According to r²SCAN, LiGa3As2Te2 in P-4m2 has an electronic permittivity by r2SCAN of 8.80.